Simulation summary

- zinc-blende InP, H(i), charge +1: PBEsol (partly with r2SCAN force constants) + T-matrix (remark: not checked against measurements; the defect's scattering is probably a little low; a charged defect's resonance can depend on the cell's size; rough, as an atom is too loosely held to be harmonic) lowest resonance frequency of phonon scattering from scattering phase shifts, sharp and broad resonances alike 1.2 THz
- diamond cubic Si, Zr(Si), neutral, Zr relaxed off the site: PBEsol (partly with r2SCAN force constants) + T-matrix (remark: not checked against measurements; from a small supercell, whose images affect the defect strongly) lowest resonance frequency of phonon scattering from scattering phase shifts, sharp and broad resonances alike 2.4 THz
- cubic BAs, Fe(i), neutral, 2 unpaired electrons: HSE06 (partly with r2SCAN force constants) + T-matrix (remark: not checked against measurements; leaves out scattering by the defect's spin or reorientation; from a small supercell, whose images affect the defect strongly) lowest resonance frequency of phonon scattering from scattering phase shifts, sharp and broad resonances alike 6.6 THz
- zinc-blende GeSi in F-43m, Li(i), ordered model, charge +1: PBEsol (partly with r2SCAN force constants) + T-matrix (remark: not checked against measurements; the real, disordered material conducts heat much less well) lowest resonance frequency of phonon scattering from scattering phase shifts, sharp and broad resonances alike 4.4 THz
- MgO in Fm-3m, As(Mg), charge +1: HSE06 (partly with r2SCAN force constants) + T-matrix (remark: not checked against measurements; the defect's scattering is probably a little low; a charged defect's resonance can depend on the cell's size) lowest resonance frequency of phonon scattering from scattering phase shifts, sharp and broad resonances alike 4.0 THz
- 4H-SiC in P63mc, Sb on C's site, 4H polytype, hexagonal (h) C site, neutral, 1 unpaired electron: PBEsol (partly with r2SCAN force constants) + T-matrix (remark: not checked against measurements; leaves out scattering by the defect's spin or reorientation; from a small supercell, whose images affect the defect strongly; sensitive to a small gap between the defect's levels) lowest resonance frequency of phonon scattering from scattering phase shifts, sharp and broad resonances alike 2.2 THz
- ZnInGaO4 in R3m, Na(In), ordered model, charge -2: PBEsol (partly with r2SCAN force constants) + T-matrix (remark: not checked against measurements; the defect's scattering is probably a little low; a charged defect's resonance can depend on the cell's size; the change in the bonds probably reaches beyond the atoms calculated; the real, disordered material conducts heat much less well) lowest resonance frequency of phonon scattering from scattering phase shifts, sharp and broad resonances alike 3.4 THz
- C in Fd-3m, Be on C's site, charge +1, 3 unpaired electrons: r2SCAN + T-matrix (remark: not checked against measurements; leaves out scattering by the defect's spin or reorientation) lowest resonance frequency of phonon scattering from scattering phase shifts, sharp and broad resonances alike 15 THz